Simulation summary

formula & case & method & bonded O–O distance [Å] & oxygen–nitrogen bond distance to the surface [Å] & height relative to the topmost heavy atom of the surface before adsorption [Å] \\
\hline
bare GaN(10-10) & O atom (bonded to O, and to N of the surface) of intact adsorbed O2, coverage 1.01 per nm² & r²SCAN+rVV10 & 1.48 & 1.45 & 1.3 \\